{"compound": "TiCoAl2", "space_group": "P3m1", "method": "PBE", "total magnetic moment per atom [Bohr magnetons per atom]": 0.14}
{"compound": "tetragonal NbNiAgO4", "space_group": "P4322, no. 95", "method": "PBE+U", "total magnetic moment per atom [Bohr magnetons per atom]": 0.29}
{"compound": "hexagonal iron(II) selenide", "system": "biaxially strained by +1.5% in the (0001) plane", "method": "PBEsol", "total magnetic moment per atom [Bohr magnetons per atom]": 1.22}
{"compound": "orthorhombic FeCdOTe", "space_group": "Cmmm, no. 65", "method": "PBEsol", "total magnetic moment per atom [Bohr magnetons per atom]": 0.00}
{"compound": "rhombohedral MnCdO2", "space_group": "R-3m, no. 166", "method": "AM05", "total magnetic moment per atom [Bohr magnetons per atom]": 1.24}
{"compound": "Ge2VBiS5", "space_group": "P3m1", "method": "LDA", "total magnetic moment per atom [Bohr magnetons per atom]": 0.22}
{"compound": "TaCrSe4", "system": "isolated sheet", "method": "optB88-vdW", "total magnetic moment per atom [Bohr magnetons per atom]": 0.43}
{"compound": "MnSeO4", "space_group": "Cmcm", "system": "spins ferromagnetic", "method": "WC", "total magnetic moment per atom [Bohr magnetons per atom]": 0.83}
{"compound": "Ru2FeV", "space_group": "Fm-3m", "method": "r²SCAN", "total magnetic moment per atom [Bohr magnetons per atom]": 1.17}
{"compound": "orthorhombic VAsCl", "space_group": "Amm2, no. 38", "system": "biaxially strained by -3% in the (100) plane", "method": "rVV10", "total magnetic moment per atom [Bohr magnetons per atom]": 0.02}
{"compound": "cubic Co2Hf", "space_group": "Fd-3m, no. 227", "method": "r²SCAN", "remark": "doubtful", "total magnetic moment per atom [Bohr magnetons per atom]": 0.67}
{"compound": "tetragonal FeRb4SbCl12", "space_group": "P4/mmm, no. 123", "system": "biaxially strained by -3% in the (001) plane", "method": "PBE", "total magnetic moment per atom [Bohr magnetons per atom]": 0.27}
{"compound": "rhombohedral manganese(II) sulfide (MnS)", "space_group": "R-3m, no. 166", "method": "vdW-DF-cx", "total magnetic moment per atom [Bohr magnetons per atom]": 0.00}
{"compound": "Rb2KFe2F7", "space_group": "I4/mmm", "method": "r²SCAN", "total magnetic moment per atom [Bohr magnetons per atom]": 0.00}
{"compound": "rhombohedral Fe3NiO6", "space_group": "R3, no. 146", "method": "r²SCAN", "total magnetic moment per atom [Bohr magnetons per atom]": 1.22}
{"compound": "trigonal VWS2Se2", "space_group": "P3m1, no. 156", "method": "vdW-DF-cx", "total magnetic moment per atom [Bohr magnetons per atom]": 0.13}